First-principles data

| Formula | Space group | Case | experiment | Method | Remark | Calculated band gap [eV] |
|---|---|---|---|---|---|---|
| BaNbO₆Ta | Cm | uniaxially strained by +1.5% along [001] | - | DFT-LDA | - | 3.44 |
| B₃InP₄ | Cm | - | - | hybrid DFT (HSE06) | doubtful | 0.49 |
| K₂MgP₂Sr | P4̄m2 | - | - | GW (G0W0@HSE06) | - | 2.14 |
| C₂SiTi | P4̄m2 | uniaxially strained by -2% along [001] | - | GW (G0W0@PBEsol) | - | 0.86 |
| Mg2SiO4 | P-3m1 | +2.4% uniaxial strain along [1-100] | unstrained Mg2SiO4 (forsterite, Pnma): band gap 8.7 eV (300 K, normal-incidence specular reflectance) | HSE12 | - | 7.12 |
| AgCu₃La₂ | Pmm2 | - | - | MS2 | - | 0.00 |
| InGa4As4Sb | Imm2 | - | - | B3LYP | - | 0.83 |
| Au₇Pd | Fm3̄m | - | - | DFT (r2SCAN) | - | 0.00 |